Computed values

We ran r2SCAN on interstitial Na in Sr2RhO3 [Immm] (remark: may include the filling of a band) and found that its binding energy of a single interstitial Na atom is -1.58 eV and its insertion voltage V_ins (one Na atom added) is -1.58 V.
We ran r2SCAN on a neutral La vacancy (V_La) in RuLa3Sr [Pm-3m, cubic] and found that its net moment change per monovacancy (ΔM_vac) is 0.00 μB.
We ran r2SCAN on YCu6Si2 [I4/mmm] and found that its ΔHf is -0.3 eV per atom.
When the Pb3Zr5Si(10-10) surface [P63/mcm, hexagonal] is calculated with RPBE, the hydrogen adsorption energy calculated with the RPBE functional is -0.80 eV.
We ran r2SCAN on the (110) surface of TiBi2 [I4/mcm] and found that its electron work function is 4.5 eV.
When Nb3W(PO4)6 [R3] is calculated with HSE06, the calculated electronic band gap is 0.2 eV.
We ran r2SCAN on the (10-1) surface of Ba4ZrN4 [P-1] and found that its γ_surf is 0.6 J m-2.
We ran r2SCAN on the RhRuCe(013) surface [Imma, orthorhombic] and found that its γ_surf is 1.5 J m-2.
We ran r2SCAN on the SnPt2Gd(20-23) surface [P63/mmc, hexagonal] and found that its γ_surf is 1.3 J m-2.
When Ti3Pb [P63/mmc] is calculated with r2SCAN, the density ρ is 7.66 g cm⁻³, the E_compound − E_competing phases is -8 meV atom⁻¹, the energy of cohesion is 4.36 eV per atom and the DOS at EF is 0.74 per eV per atom.
We ran HSE06 on PbZrO4 [I41/a] and found that its calculated electronic band gap is 2.9 eV.
We ran HSE06 on Ga2MgSiN4 [I-42m, tetragonal] and found that its calculated smallest direct band-gap energy Eg,dir is 4.38 eV, its calculated band gap with SOC is 4.20 eV, its density ρ is 4.71 g cm⁻³ and its E_compound − E_competing phases is 30 meV atom⁻¹.